r2SCAN+rVV10 gives In₂Au₂Ni₃ [R3̄m, no. 166] a volume of 15.5 Å³/atom.

HSE06 predicts that Cd on the Sn site (site 5 of 5) in Sn₅Ni₅NbZr₄ [R3m, no. 160] (1 in every 15 substituted) has a ΔE_sub of 1.74 eV.